{"compound": "L12 Ni3Pt", "system": "(110)-plane biaxial strain: +2%", "method": "WC", "magnetic moment [μB per atom]": 0.59, "experimental value": "unstrained Ni3Pt (Cu3Au type, Pm-3m): saturation moment per atom 0.415 μB (0 K, ordered state)"}
{"compound": "V3S5Se", "space_group": "P3m1", "system": "on the lattice of Mo3S5Se", "method": "r2SCAN+D3(BJ)", "magnetic moment [μB per atom]": 0.33}
{"compound": "GaNi2Hf", "space_group": "Fm-3m", "system": "keeping the TiNi2Ga lattice", "method": "DFT (LDA)", "magnetic moment [μB per atom]": 0.00}
{"compound": "CdMn4Nb", "space_group": "F-43m", "method": "DFT (LDA)", "magnetic moment [μB per atom]": 0.15}
{"compound": "Ni5Al", "space_group": "Cmmm", "method": "HSE12s", "remark": "doubtful: the cell isn't fully relaxed", "magnetic moment [μB per atom]": 0.69}
{"compound": "NiPtFe", "space_group": "I4mm", "system": "(110)-plane biaxial strain: +2.4%", "method": "PBEsol+SOC", "magnetic moment [μB per atom]": 1.25}
{"compound": "CoCa2O3", "space_group": "P-3m1", "method": "hybrid DFT (HSE06)", "magnetic moment [μB per atom]": 0.50}
{"compound": "FeTa3", "space_group": "P4/mmm", "method": "revTPSS", "magnetic moment [μB per atom]": 0.13}